Computed values

Within a dielectric-dependent hybrid+SOC, the β-(InxGa1−x)2O3 (x = 0.125)/β-AlGaO3 interface grown on β-Al0.5In0.25Ga1.25O3(010) is found to have a conduction band offset E_c(β-AlGaO3) − E_c(β-In0.25Ga1.75O3) of 1.27 eV, a theoretical band gap E_g of β-In0.25Ga1.75O3 of 4.82 eV and a theoretical band gap E_g of β-AlGaO3 of 6.06 eV.